Computed values

An Au substitutional on Zr (8-fold site) in Mn5Si3-type Zr₅Si₃ (P6₃/mcm) (1 of 20 replaced) was studied in optB86b-vdW, where its density of states within about 0.4 eV of the Fermi level equals 0.592 states/eV per atom.